{"formula": "Pt3Ag intermetallic", "sg": "#139", "xc": "r²SCAN", "ρλ figure of merit for c-axis transport [10⁻¹⁶ Ω m²]": 9.145}
{"formula": "Zr2N", "sg": "P42/mnm", "case": "on the lattice of Ti2N", "xc": "r²SCAN", "ρλ figure of merit for c-axis transport [10⁻¹⁶ Ω m²]": 6.410}
{"formula": "SrPdSi", "sg": "P63/mmc", "xc": "PBEsol", "remark": "doubtful", "ρλ figure of merit for c-axis transport [10⁻¹⁶ Ω m²]": 45.18}
{"formula": "Ag2LaPtGa intermetallic", "sg": "#107", "case": "keeping the Mg2LaPtGa lattice", "xc": "PBEsol", "ρλ figure of merit for c-axis transport [10⁻¹⁶ Ω m²]": 21.37}
{"formula": "Hf2PdN (hafnium palladium nitride)", "sg": "#166", "xc": "PBEsol", "remark": "doubtful", "ρλ figure of merit for c-axis transport [10⁻¹⁶ Ω m²]": 26.62}
{"formula": "ZrTiZn intermetallic", "sg": "#129", "xc": "r²SCAN", "ρλ figure of merit for c-axis transport [10⁻¹⁶ Ω m²]": 20.96}
{"formula": "BaZnGa2Mg intermetallic", "sg": "#119", "case": "keeping the BaZnGa2Al lattice", "xc": "r²SCAN", "ρλ figure of merit for c-axis transport [10⁻¹⁶ Ω m²]": 14.16}
{"formula": "HfAgGa2 intermetallic", "sg": "#123", "xc": "PBEsol", "ρλ figure of merit for c-axis transport [10⁻¹⁶ Ω m²]": 10.25}